First-principles data

compound & space group & case & method & remark & strain energy per atom [meV/atom] \\
\hline
ordered AlSb$_{0.5}$As$_{0.5}$ & R3m & -2.4% biaxial strain in (0001), no Poisson relaxation & WC & doubtful: it includes the strain energy of another functional's geometry & -1.774 \\